Computed values

With GGA-PBEsol, we obtain for Fe2O6PbTi in #146 (fixed BaFe2TiO6 cell) a magnetization M of 0.00 μB per atom.
Calculations on Co9IrRh2 in #189 ((0001) in-plane biaxial strain of +2.25%, no out-of-plane cell relaxation) with LDA yield a magnetization M of 1.34 μB per atom.
With optB88-vdW, we obtain for infinite-layer FeO2Sr ((001)-layered antiferromagnetic order) a magnetization M of 0.00 μB per atom.
With GGA-PBEsol, we obtain for Co2CuNi in #25 (shear strain of +2.25% between the [100] and [001] directions) a magnetization M of 1.00 μB per atom.